Simulation summary

* NbW in Cmme, #67: PBEsol volume per atom 16 Å3/atom
* PtTa3 in Pm-3n, #223: PBEsol near-Fermi-level density of states (DOS, window half-width ≈ 0.2 eV) 1.179 states/eV per atom, Voigt–Reuss–Hill shear modulus 101.4 GPa, polycrystalline Young's modulus (Hill) 266.9 GPa, c11 458.5 GPa, c12 134.4 GPa, c44 73.36 GPa
* IrRu4Ti3 in R-3m, #166: r2SCAN enthalpy of formation -0.5 eV per atom
* BaAgSi2P3 in P21/m: PBEsol directionally averaged hole effective mass (harmonic mean) 0.497 m₀, Voigt–Reuss–Hill shear modulus 23.46 GPa, polycrystalline Young's modulus (Hill) 59.11 GPa, Poisson's ratio from the Hill-averaged bulk and shear moduli 0.260, longitudinal acoustic velocity (polycrystalline average) 4.125 km s⁻¹